First-principles data

ordered Cd₀.₂Zn₀.₈S₀.₄Se₀.₆ in Imm2, -3% biaxial strain parallel to (100), zero out-of-plane strain
functional: Stillinger-Weber (force field)
energy relative to the unstrained cell: 22.45 meV/atom
mean in-plane stress, positive in tension: -5.693 GPa